Simulation summary

| compound | symmetry | system | method | adsorption energy of the undissociated H₂ molecule with the r²SCAN meta-GGA [eV] |
|---|---|---|---|---|
| MnTh₄O₄Se₅ | C2/m | (001) surface plane | r2SCAN | -0.22 |
| bismuth nickelate | P2₁/c | (010) surface plane | r2SCAN | -0.05 |
| LaTa₃O₉ | P2₁/m | (111) surface plane | r2SCAN | -0.16 |
| K₇Al₂Sb₅ | P2₁/m | (100) surface plane | r2SCAN | -0.06 |
| Ti₄N₅ | I4/m | (001) surface plane | r2SCAN | -0.09 |
| ZnBeSe₂ | I4̄2d | (110) surface plane | r2SCAN | -0.06 |
| CdAlAsSe | R3m | (112̄0) surface plane | r2SCAN | -0.05 |
| Nb2Te2S | P21/m | (010) surface | r2SCAN | -0.37 |
| La₅SbTe₄ | I4/mmm | (001) surface plane | r2SCAN | -0.14 |
| calcium tungsten oxide | I4₁/a | (001) surface plane | r2SCAN | -0.11 |
| ordered Hg₀.₇₅Cd₀.₂₅S | I4̄2m | (102) surface plane | r2SCAN | -0.06 |
| Fe₃GaSi₂ | P6/mmm | (101̄0) surface plane | r2SCAN | -0.54 |
| Ba₂Nb₁₅O₃₂ | R3̄ | (0001) surface plane | r2SCAN | -0.07 |
| CaNiGa₄ | Cmcm | (010) surface plane | r2SCAN | -0.13 |
| LaNi₃Ge₂ | Imma | (101) surface plane | r2SCAN | -0.16 |
| AgCdInSe₃ | Cm | (010) surface plane | r2SCAN | -0.06 |
| EuH | Fm-3m | (111) surface | r2SCAN | -0.21 |
| HgCd₂S₃ | Cc | (010) surface plane | r2SCAN | -0.07 |
| YAgTe₂ | P4̄2₁m | (100) surface plane | r2SCAN | -0.19 |
| V2SiC | P63/mmc | (10-10) surface | r2SCAN | -0.36 |
| GeIrO₄ | Cmmm | (100) surface plane | r2SCAN | -0.13 |
| Bi₃SnS₆ | Cmc2₁ | (131) surface plane | r2SCAN | -0.05 |
| HfZr₃N | Pmn2₁ | (010) surface plane | r2SCAN | -0.30 |
| Ba₇Bi₃O₂ | I4/mmm | (001) surface plane | r2SCAN | -0.12 |